| Formula | Symmetry | System | Theory | Remark | Result | observed |
|---|---|---|---|---|---|---|
| C<sub>38</sub>H<sub>52</sub>N<sub>2</sub>O<sub>2</sub> | P-1 | - | SCC-DFTB+LJ (tight binding) | doubtful | CBM effective mass 8.09 m_e | - |
| 6H-SiC | P6<sub>3</sub>mc | initial space group P63mc | LDA | - | ΔE<sub>f</sub> -0.27 eV per atom | formation enthalpy -65.2 kJ/mol (6H, 298 K) |
| Ag<sub>7</sub>Ni<sub>2</sub> | I4/mmm | optimized from an Immm cell | SOGGA11 | - | magnetization M 0.11 μB/atom | - |
| SrSnZr<sub>2</sub>O<sub>6</sub> | R3 | at 16 GPa | PBEsol | - | directional harmonic mean hole mass ⟨1/m<sub>h</sub>*⟩⁻¹ 2.167 m_e | - |
| Cu<sub>2</sub>Al<sub>9</sub> | P2<sub>1</sub>/c | - | PBEsol+SOC | - | D(E) averaged from about 0.4 eV below to about 0.4 eV above E<sub>F</sub> 0.343 states/eV per atom | - |
| AgF<sub>2</sub>H | R-3m | biaxially strained by +2% in the (0001) plane | PBEsol | - | strain energy 0.402 meV atom⁻¹; mean in-plane normal stress in the tension-positive convention 0.479 GPa | - |
| CaSn<sub>2</sub>Te<sub>3</sub> | P-3m1 | biaxially strained by +1% in the (0001) plane | PBEsol | - | directional harmonic mean hole mass ⟨1/m<sub>h</sub>*⟩⁻¹ 0.126 m_e; strain energy 1.068 meV atom⁻¹; mean in-plane normal stress in the tension-positive convention 0.609 GPa | - |
| NbAu<sub>3</sub>Ni | C2/c | - | r²SCAN | - | D(E) averaged from about 0.2 eV below to about 0.2 eV above E<sub>F</sub> 0.482 states/eV per atom | - |